First-principles data

[PBEsol+DMFT] NbCo7 (space group Fm-3m), neutral Co vacancy (next to 12 Co), 32-atom cell: max. long-lived d moment (PM state) = 0.639 Bohr magnetons, instantaneous d-shell moment (maximum over sites) = 1.733 Bohr magnetons